First-principles data

With DFT (LDA), we obtain for LiMgAs in F-43m an atomic volume of 19 Å^3/atom.
With DFT (r2SCAN), we obtain for manganese palladium platinum oxide (MnPdPt2O6) in No. 65 (remark: not the ground state) a mean density of states in a window of roughly ±0.4 eV centred on EF of 0.107 states/eV per atom, a spin polarisation near the Fermi level of 13.15 %, a Γ-point frequency of the computational cell's topmost phonon branch of 706.4 cm^-1, a maximum atom-resolved spin moment of 4.388 Bohr magnetons and an alloy formation enthalpy from the Cmmm parent compounds MnPt3O6 and MnPd3O6 of -32.18 meV/atom.
With DFT-PBEsol, we obtain for the In-Bi compound In3Bi2 in No. 164 (on the lattice of In3Sb2) (remark: without LO-TO splitting) an ω_max(Γ) of 111 cm^-1.
With r2SCANh, we obtain for gold copper gallium oxide (AuCuGa2O4) in No. 187 (at 4 GPa) a calculated lowest direct band-gap energy E_dir of 3.109 eV.
With DFT-PBEsol, we obtain for ordered ThSi0.75Ge0.25Se in No. 12 a B0 of 101 GPa.
With r2SCAN+D3(BJ), we obtain for SnSi in Cm an atomic volume of 27 Å^3/atom.
With DFT-PBEsol, we obtain for the Ir-Cu-Zn compound Ir2CuZn3 in No. 65 a formation energy from the elements of -0.2 eV/atom.
Calculations on Al3As2Sb in No. 44 with DFT-PBEsol yield a wavenumber of the lowest-lying optical phonon at the Brillouin zone centre (negative if imaginary) of 71.28 cm^-1.
Calculations on calcium palladium boride (CaPd3B) in No. 99 (+4.5% shear strain between [001] and [110]) with DFT-PBEsol yield a wavenumber of the lowest-lying optical phonon at the Brillouin zone centre (negative if imaginary) of 114.1 cm^-1.
Calculations on carborundum in No. 12 with DFT-PBEsol yield a wavenumber of the lowest-lying optical phonon at the Brillouin zone centre (negative if imaginary) of 213.6 cm^-1.
With DFT (r2SCAN), we obtain for ordered K0.5Rb0.5GaF3 in No. 1 a formation energy from the elements of -2.8 eV/atom.
With DFT (LDA), we obtain for the La-Cu-Sn compound LaCuSn in No. 216 a formation energy from the elements of -0.6 eV/atom.
Calculations on the Nb-W compound Nb5W in No. 12 with DFT (r2SCAN) yield a crystal density of 10.20 g cm⁻³, a mean nearest-neighbor separation of 2.808 Å, a unit-cell edge length a of 10.40 Å, a b-axis lattice constant of 3.264 Å, a cell parameter along the c axis of 6.560 Å and an angle between the a and c axes of the conventional cell of 108.6 °.
With r2SCAN+rVV10, we obtain for BiSbTe3 in No. 11 (remark: doubtful: it includes the strain energy of another functional's geometry) a formation energy from the elements of -0.2 eV/atom.
With HSE06+BSE, we obtain for Sc2SiGeO7 in Cm (-2.25% biaxial strain in the (001) plane, other dimensions held) a binding energy Eb of the lowest-energy direct exciton of 1.140 eV, an E_opt (first bright exciton) of 5.790 eV and a BSE refractive index at 589 nm of 1.911.
With DFT (r2SCAN), we obtain for ordered In0.5Ga0.5As0.25P0.75 in No. 160 (at 0.5 GPa) a calculated lowest direct band-gap energy E_dir of 0.318 eV.
With DFT-PBEsol, we obtain for TiSiC2 in No. 160 (+1% biaxial strain in the (0001) plane) (remark: doubtful) a mean high-frequency relative permittivity of 14.09 and a long-wavelength index of refraction (isotropic average) of 3.753.
With SG4, we obtain for Mg3N2 in P63/mmc (-2.25% biaxial strain in the (0001) plane, other dimensions held) an energy difference ΔE with respect to the unstrained lattice of 13.16 meV/atom and a half-trace of the in-plane stress tensor (compression negative) of -7.775 GPa.
With DFT (r2SCAN), we obtain for the Sr-Sc-Ag compound SrScAg2 in No. 123 a formation energy from the elements of -0.2 eV/atom.
With DFT (LDA), we obtain for tin germanide (SnGe5) in No. 156 (at 4.5 GPa) (remark: without LO-TO splitting) an ω_max(Γ) of 301 cm^-1.
With PET-MAD-S 1.6 (machine-learned potential), we obtain for MgAu2SiTe4 in No. 82 a formation energy from the elements of -0.3 eV/atom.
Calculations on Sn2Ge4SiC in No. 42 (+2.4% uniaxial strain along [001]) with r2SCAN+D3(BJ) yield a mean density of states in a window of roughly ±0.2 eV centred on EF of 0.035 states/eV per atom.
With DFT-PBEsol, we obtain for Ta3Si4 in I4/mmm a formation energy from the elements of -0.4 eV/atom.
Calculations on ordered In0.4Al0.6As0.6P0.4 in No. 160 with DFT-PBEsol yield an atomic volume of 24 Å^3/atom.